Computed values

HSE06 predicts that interstitial H in amorphous In-Ga-Zn-O with an In:Ga:Zn atomic ratio of 1:1:4 (156-atom model no. 1) (remark: a learned potential made the glass; not checked against measurements; the RPA puts such levels lower in energy) has a transition level below conduction band (+1/-1, between each charge's most stable site, counting only the hydride at -1) of -0.85 eV and a transition level below conduction band (+1/-1, between each charge's most stable site) of -0.46 eV.
HSE06 (relaxed in HSE06) gives interstitial O in amorphous In-Ga-Zn oxide (In:Ga:Zn = 2:1:2) (at a site where it rests at charge 0 as a peroxide ion, with O bonded to Ga at 1.98 Å, In at 2.24 Å, and O bonded to Zn at 1.95 Å, Zn at 1.99 Å) (remark: a learned potential made the glass; not checked against measurements, and a related check on crystals missed; the RPA puts such levels lower in energy; one site in one model) a transition level below conduction band (0/-2) of 0.87 eV.
DD-PBE0 predicts that a substitutional nitrogen impurity (N_O) in amorphous In-Ga-Zn-O of composition In:Ga:Zn = 3:1:2 (O site originally coordinated by three In atoms at 2.07, 2.13 and 2.15 Å) (remark: a learned potential made the glass; not checked against measurements, and a related check on crystals missed; one site in one model; includes a lasting rearrangement of the glass) has a transition level below conduction band (+1/-1) of 0.43 eV and a transition level above valence band (+1/-1) of 2.67 eV.
HSE06 gives a substitutional chlorine impurity (Cl_O) in amorphous In-Ga-Zn-O of composition In:Ga:Zn = 5:1:3 (O site with Ga–O = 1.79 Å, Zn–O = 1.88 Å and In–O = 2.10 Å before defect formation) (remark: a learned potential made the glass; not checked against measurements; one site in one model) a transition level below conduction band (+1/-1) of -1.00 eV.
DD-PBE0 gives interstitial H in amorphous In-Ga-Zn-O with an In:Ga:Zn atomic ratio of 1:3:6 (avg. over sites) (remark: a learned potential made the glass; not checked against measurements; some of its traps are shallow in r2SCAN, and may ionise in a larger cell) a transition level below conduction band (+1/-1) of 0.01 eV and a transition level below conduction band (+1/-1, after any downhill hop at each charge) of 0.00 eV.
DD-PBE0 gives a substitutional nitrogen impurity (N_O) in amorphous In-Ga-Zn-O of composition In:Ga:Zn = 5:1:6 (O site with Ga–O = 1.83 Å, Zn–O = 1.90 Å and In–O = 2.20 Å before defect formation) (remark: a learned potential made the glass; not checked against measurements, and a related check on crystals missed; a single hole may be bound too weakly; one site in one model) a transition level below conduction band (+1/0) of 0.37 eV, a transition level below conduction band (0/-1) of 0.26 eV, a transition level above valence band (+1/0) of 2.40 eV and a transition level above valence band (0/-1) of 2.51 eV.
HSE06 (relaxed in HSE06) predicts that an O vacancy in amorphous In-Zn oxide (In:Zn = 1:5) (150-atom sample no. 3) (remark: a learned potential made the glass; not checked against measurements; the RPA puts such levels lower in energy; corrected for the glass's own relaxation) has a transition level below conduction band (+2/0, between each charge's most stable site) of -0.37 eV.
HSE06 predicts that an O vacancy capturing one H in amorphous In-Zn-O (In:Zn = 1:2) (avg. over sites) (remark: a learned potential made the glass; not checked against measurements; the RPA puts such levels lower in energy; some of its traps are shallow in r2SCAN, and may ionise in a larger cell) has a transition level below conduction band (+1/-1) of -0.99 eV and a transition level below conduction band (+1/-1, after any downhill hop at each charge) of -1.03 eV.
r2SCAN+rVV10 predicts that an adatom of Hf on free-standing monolayer h-BN (remark: the conduction band edge is a weakly bound state; such values missed their lab check) has a transition level below conduction band (+2/+1) of 6.79 eV, a transition level below conduction band (+1/0) of 3.50 eV and a transition level below conduction band (0/-1) of 0.50 eV.
HSE06 predicts that a substitutional nitrogen impurity (N_O) in an amorphous oxide of In and Ga in the atomic ratio 1:2 (O site, originally CN = 4 with r(O–Ga) = 1.88, 1.94, 2.03, 2.07 Å) (remark: a learned potential made the glass; not checked against measurements, and a related check on crystals missed; a single hole may be bound too weakly; one site in one model) has a transition level below conduction band (+1/0) of 0.81 eV, a transition level below conduction band (0/-1) of 1.29 eV, a transition level above valence band (+1/0) of 2.25 eV and a transition level above valence band (0/-1) of 1.77 eV.
HSE06 gives F on O's site in amorphous Ga-Zn oxide (Ga:Zn = 2:1) (at an O site originally bonded to Ga at 1.83 Å, Ga at 1.94 Å, Zn at 2.09 Å) (remark: a learned potential made the glass; not checked against measurements; one site in one model) a transition level below conduction band (+1/-1) of -0.52 eV.
HSE06 (relaxed in HSE06) gives H interstitial defect in amorphous In2O3 (180-atom model no. 5) (remark: a learned potential made the glass; not checked against measurements; the RPA puts such levels lower in energy) a transition level below conduction band (+1/-1, between each charge's most stable site, counting only the hydride at -1) of -1.35 eV and a transition level below conduction band (+1/-1, between each charge's most stable site) of -0.94 eV.
HSE06 predicts that an O vacancy in amorphous In-Zn oxide (In:Zn = 1:3) (153-atom sample no. 2) (remark: a learned potential made the glass; not checked against measurements; the RPA puts such levels lower in energy) has a transition level below conduction band (+2/0, between each charge's most stable site) of -0.55 eV.
HSE06 gives interstitial oxygen in amorphous indium zinc oxide (In:Zn = 1:1) (at a site where it rests at charge 0 as a peroxide ion, with O bonded to Zn at 2.04 Å, In at 2.21 Å, Zn at 2.27 Å, and O bonded to Zn at 2.07 Å, In at 2.17 Å, Zn at 2.28 Å) (remark: a learned potential made the glass; not checked against measurements, and a related check on crystals missed; a single hole may be bound too weakly; one site in one model) a transition level below conduction band (0/-1) of 0.28 eV, a transition level below conduction band (-1/-2) of 0.66 eV, a transition level above valence band (0/-1) of 1.66 eV and a transition level above valence band (-1/-2) of 1.28 eV.
HSE06 (relaxed in HSE06) gives N on O's site in amorphous InGaZnO4 (cooled at 3 K/ps) (at an O site originally bonded to Ga at 1.84 Å, Ga at 1.86 Å, In at 2.20 Å) (remark: a learned potential made the glass; not checked against measurements, and a related check on crystals missed; one site in one model; includes a lasting rearrangement of the glass) a transition level below conduction band (+1/0) of 1.26 eV, a transition level above valence band (+1/-1) of 1.51 eV and a transition level above valence band (+1/0) of 1.52 eV.
r2SCAN predicts that a substitutional chlorine impurity (Cl_O) in an amorphous oxide of Ga and Zn in the atomic ratio 5:1 (O site originally coordinated by three Ga atoms at 1.87, 1.93 and 1.95 Å) (remark: a learned potential made the glass; not checked against measurements; one site in one model; includes a lasting rearrangement of the glass) has a transition level below conduction band (+1/-1) of -0.25 eV.
HSE06 (relaxed in HSE06) predicts that a substitutional fluorine impurity (F_O) in an amorphous oxide of Ga and Zn in the atomic ratio 1:1 (O site, first coordination shell in the undefected structure: 2 Ga (1.80, 1.83 Å) + 1 Zn (1.95 Å)) (remark: a learned potential made the glass; not checked against measurements; one site in one model) has a transition level below conduction band (+1/-1) of -0.41 eV.
HSE06 predicts that missing oxygen atom in amorphous In-Ga-Zn oxide with In, Ga and Zn in the atomic ratio 1:2:1 (171-atom model no. 4) (remark: a learned potential made the glass; not checked against measurements; the RPA puts such levels lower in energy) has a transition level below conduction band (+2/0, between each charge's most stable site) of -0.31 eV.
HSE06 gives interstitial hydrogen in amorphous indium gallium oxide (In:Ga = 1:1) (180-atom model no. 3) (remark: a learned potential made the glass; not checked against measurements; the RPA puts such levels lower in energy) a transition level below conduction band (+1/-1, between each charge's most stable site, counting only the hydride at -1) of -1.09 eV and a transition level below conduction band (+1/-1, between each charge's most stable site) of -0.69 eV.
HISS predicts that self-trapped holes (a peroxide at charge +2) in amorphous In-Ga-Zn oxide (In:Ga:Zn = 4:2:3) (on atoms within a few Å of an O site at the top of the valence band, originally bonded to Ga at 1.83 Å, Zn at 1.89 Å, Zn at 1.92 Å) (remark: a learned potential made the glass; not checked against measurements, and a related check on crystals missed; one site in one model) has a transition level below conduction band (+2/0) of 1.79 eV and a transition level above valence band (+2/0) of 1.25 eV.
r2SCAN predicts that an O2_i molecule in a-In-Ga-Zn-O at an In:Ga:Zn atomic ratio of 1:1:2 (mean over sites next to voids) (remark: a learned potential made the glass; not checked against measurements, and a related check on crystals missed) has a transition level below conduction band (0/-2) of 0.35 eV, a transition level below conduction band (0/-1) of 0.35 eV and a transition level below conduction band (-1/-2) of 0.35 eV.
HSE06 (relaxed in HSE06) predicts that interstitial O in amorphous In-Ga-Zn-O with an In:Ga:Zn atomic ratio of 3:2:1 (at a site where it rests at charge 0 as a peroxide ion, with O bonded to Zn at 2.10 Å, In at 2.13 Å, In at 2.37 Å, and O bonded to Ga at 2.08 Å, In at 2.27 Å, In at 2.58 Å) (remark: a learned potential made the glass; not checked against measurements, and a related check on crystals missed; the RPA puts such levels lower in energy; one site in one model) has a transition level below conduction band (0/-2) of 0.76 eV.
r2SCAN predicts that a substitutional nitrogen impurity (N_O) in an amorphous oxide of In and Ga in the atomic ratio 2:1 (O site, first coordination shell in the undefected structure: 2 Ga (1.85, 1.87 Å) + 1 In (2.30 Å)) (remark: a learned potential made the glass; not checked against measurements, and a related check on crystals missed; a single hole may be bound too weakly; one site in one model; may include the glass's own relaxation) has a transition level below conduction band (+1/0) of 0.49 eV, a transition level below conduction band (0/-1) of 0.09 eV, a transition level above valence band (+1/0) of 0.93 eV and a transition level above valence band (0/-1) of 1.33 eV.
HSE06 gives a substitutional nitrogen impurity (N_O) in amorphous In-Ga-Zn-O of composition In:Ga:Zn = 1:3:2 (oxygen position formerly bound to one gallium (1.85 Å) and two indium atoms (2.09, 2.09 Å)) (remark: a learned potential made the glass; not checked against measurements, and a related check on crystals missed; the RPA puts such levels lower in energy; one site in one model) a transition level below conduction band (+1/-1) of 0.68 eV.